First-principles data

1. cesium silver bromide (Cs₂AgBr) [R3m]: GGA-PBEsol static dielectric constant 6.6
2. indium gallium aluminum phosphide (In₂GaAlP₄) [Cm], -1.2% isotropic strain within the (100) plane: r²SCAN static dielectric constant 11.4
3. strontium yttrium oxide (Sr₂Y₂O₅) [C2/m]: GGA-PBEsol static dielectric constant 14.6
4. LaLuSi₂O₇ [C2], using the YLuSi₂O₇ cell parameters: r²SCAN static dielectric constant 10.8
5. anticotunnite lithium sulfide: r²SCAN static dielectric constant 13.9
6. Rb₂LuGaBrCl₅ [P1]: r²SCAN static dielectric constant 12.2
7. ScSnIO₆ [P312], +1.2% isotropic strain within the (0001) plane: GGA-PBEsol (remark: doubtful) static dielectric constant 36.9
8. rubidium silver titanium selenide (Rb₂Ag₂TiSe₄) [C222]: r2SCAN+D3(BJ) static dielectric constant 8.8